Q: What does HSE06 give for the (Si(In) + Mg(In)) complex in bixbyite indium(III) oxide [Ia3̄] (charge +1, spin 1/2, on the In site with 6 O at a mean 2.18 Å and the In site with 6 O at a mean 2.19 Å, about C1 symmetry, nucleus: In with 6 O at 2.13 to 2.23 Å, 4.76 Å from the atom with the most spin) (remark: a lower, rearranged state exists; the isotropic part lacks core polarization)?
A: The A_iso(¹¹⁵In) is -14.9 MHz and the ¹¹⁵In anisotropic HF coupling A_aniso (A∥ = A_iso + 2A_aniso) is 1.21 MHz.